DFT results

* zinc-blende silicon carbide, substitutional Ba impurity at the C site ($\mathrm{Ba_{C}}$), charge +4, no free-carrier scattering, 1e20 defects/cm³: PBEsol (partly with r²SCAN force constants) + T-matrix and Boltzmann transport (remark: the same calculation in r2SCAN missed its lab check on dopants that give free carriers; the defect's scattering is probably a little low; from a small supercell, whose images affect the defect strongly) lattice thermal conductivity at 300 K (free paths limited by boundaries to 20 nm) 25.4 W/(m K), lattice thermal conductivity at 300 K (free paths limited by boundaries to 100 nm) 52.6 W/(m K), lattice thermal conductivity at 300 K (free paths limited by boundaries to 1000 nm) 87.2 W/(m K)